Calculated properties

formula  symmetry  method  remark  result
CdInPSe  R3m  WC  doubtful: it includes the strain energy of another functional's geometry  formation energy -0.37 eV per atom
tetragonal Hf4CN2  I4/mmm, tetragonal  r2SCAN+SOC  -  density of states within about 0.2 eV of the Fermi level 0.446 states/eV per atom